Mo1 Nb1 Ti1 Zn1 in P4mm, #99, -3% strain along [001], no Poisson relaxation by WC → density of electronic states g(E) within roughly 0.2 eV on either side of the Fermi level 0.801 states/eV per atom, avg. Fermi velocity vF 2.955 10⁵ m/s
Ag2 Al1 in P-62m, #189 by HISS (remark: doubtful: differences from other cells or methods may come from unequal k-meshes, smearings or other settings) → density of electronic states g(E) within roughly 0.2 eV on either side of the Fermi level 0.230 states/eV per atom
CaNi2Al in R-3m, on the lattice of CaNi2Ga by MS1 → density of electronic states g(E) within roughly 0.2 eV on either side of the Fermi level 0.570 states/eV per atom, avg. Fermi velocity vF 4.779 10⁵ m/s
C3 Mo1 Si2 in Imm2, #44 by PBEsol → density of electronic states g(E) within roughly 0.2 eV on either side of the Fermi level 0.466 states/eV per atom, GH 91.62 GPa, Young's modulus (Voigt–Reuss–Hill average) 240.8 GPa, νH 0.314, longitudinal wave speed cL in a polycrystal 8.503 km/s, polycrystalline transverse sound velocity 4.425 km/s
FeIr2Cd3 in P4/mmm, on the lattice of FeIr2Al3 by r2SCAN+SOC → density of electronic states g(E) within roughly 0.2 eV on either side of the Fermi level 0.450 states/eV per atom, maximum spin magnetic moment on a single atom 2.585 μB, maximum absolute site-resolved orbital moment m_orb 0.080 μB
C1 V2 Zr1 in Cmcm, #63, using the NbV₂C cell parameters by HISS+SOC → density of electronic states g(E) within roughly 0.2 eV on either side of the Fermi level 0.483 states/eV per atom
FeSi in Pm-3m by WC → density of electronic states g(E) within roughly 0.2 eV on either side of the Fermi level 0.363 states/eV per atom, avg. Fermi velocity vF 1.675 10⁵ m/s
In2 N1 Sb1 in R3m, #160 by PBEsol (remark: doubtful) → density of electronic states g(E) within roughly 0.2 eV on either side of the Fermi level 0.368 states/eV per atom, avg. Fermi velocity vF 5.274 10⁵ m/s, c-axis Drude plasma frequency 3.154 eV, ρλ product along [001] 27.01 10⁻¹⁶ Ω m²